DFT results

1. c-BN, complex of a C atom occupying a N lattice site and a B vacancy (CN–VB), charge 0, spin 1, about C3v symmetry, nucleus: B with 4 N at 1.53 to 1.58 Å, 1.53 Å from the atom with the most spin, mean of 6 alike: PBEsol on HSE06 geometries ¹¹B Fermi contact term A$_{iso}$ -5.32 MHz, dipolar hyperfine coupling T of ¹¹B (A∥ = a$_{iso}$ + 2T) 1.25 MHz, Voronoi spin population of the atom 0.002 electrons